First-principles data

According to r2SCAN meta-GGA, UB₂C [R3̄m] has an EFG tensor eigenvalue V_zz for B of -0.87 ×10²¹ V/m², an asymmetry parameter of the electric field gradient at B of 0.98, an absolute value of the nuclear quadrupole coupling constant of boron of 0.851 MHz, a frequency of the uppermost B NQR line of 0.489 MHz, an EFG tensor eigenvalue V_zz for C of 2.29 ×10²¹ V/m² and an asymmetry parameter of the electric field gradient at C of 0.73.
At the r2SCAN+rVV10 level, potassium actinium neptunium sulfide (K₂AcNpS₄) [P2/m] shows an average volume per atom of 28.9 Å3/atom.
According to r2SCAN+rVV10, C₃H₁₀Br₃NSn [P2₁] has an elastic constant C44 of 7.1 GPa, an elastic constant C55 of 6.9 GPa, an elastic constant C66 of 3.8 GPa, an elastic constant C15 of 0.6 GPa, an elastic constant C25 of 0.6 GPa and an elastic constant C35 of -1.6 GPa.
According to r2SCAN shifted to the HSE06 gap, Ca2NpO4 [Pbam] has a refractive index in the long-wavelength limit of 1.91, an optical permittivity ε_opt of 3.66, an index of refraction at 589 nm of 1.94, a static electronic birefringence of 0.045, an optical birefringence at 589 nm of 0.052 and an Abbe number of 39.
According to r2SCAN meta-GGA, BaCrTeO₆ [C2] has a theoretical smallest valence-to-conduction band separation at the same k-point of 0.94 eV and a theoretical E_g^SOC of 0.93 eV.
According to r2SCAN meta-GGA, barium palladium indium antimonide (Ba₂Pd₄InSb₃) [P4̄m2] has a density of states at the Fermi energy of 0.57 per eV per atom.
At the HSE06 hybrid DFT level, Tl(NO3)2 [P1] shows a theoretical bandgap of 3.65 eV.
At the HSE06 hybrid DFT level, Cr₂OCl₂ [Fddd] shows a max. abs. magnetic moment per Cr atom (within atomic spheres) of 3.08 μB.
According to r2SCAN+U, mercury plutonium fluoride (HgPu₂F₇) [P1̄] has an average volume per atom of 19.3 Å3/atom.
At the r2SCAN meta-GGA level, Y₂ScRuGa₃Ge₂ [Amm2] shows a number of 4s electrons per gallium atom in filled states of 1.1, an occupied Ga 4s band center relative to the Fermi level of -6.78 eV, a number of 4p electrons per gallium atom in filled states of 2.2, an occupied Ga 4p band center relative to the Fermi level of -3.39 eV, a number of 4s electrons per germanium atom in filled states of 1.3 and an occupied Ge 4s band center relative to the Fermi level of -8.90 eV.
According to r2SCAN meta-GGA, intermetallic Mg₃Ag₂Au [P3̄m1] has a Mg–Ag nearest-neighbor distance of 2.81 Å and a Mg–Au nearest-neighbor distance of 2.83 Å.
At the r2SCAN meta-GGA level, half-Heusler MnIrSb [F4̄3m] shows a number of 5p electrons per antimony atom in filled states of 3.5 and an occupied Sb 5p band center relative to the Fermi level of -4.10 eV.
According to r2SCAN+rVV10, C16H14Cr2O4Se [C2/c] has a mean Bader atomic volume of chromium of 9.4 Å3, a mean Bader atomic volume of hydrogen of 6.7 Å3, a mean Bader atomic volume of carbon of 10.3 Å3, a mean Bader atomic volume of oxygen of 19.4 Å3 and a mean Bader atomic volume of selenium of 32.0 Å3.
According to r2SCAN meta-GGA, zinc antimonide (Zn₂Sb) [C2/m] has a C_abs/V of a small sphere in water (400–700 nm) of 7.9 μm²/μm³ and a C_abs/V of a small sphere in water (700–1350 nm) of 3.0 μm²/μm³.
According to r2SCAN meta-GGA, VFe4Au [F-43m] has a shortest Fe–Fe distance of 2.39 Å, a V–Fe nearest-neighbor distance of 2.82 Å and a Fe–Au nearest-neighbor distance of 2.83 Å.
According to r2SCAN meta-GGA, intermetallic La₂Ag₄ZnAl₃ [P4̄m2] has an interband contribution to ε_2 at 3 eV of 5.2 and an interband contribution to ε_2 at 5 eV of 7.9.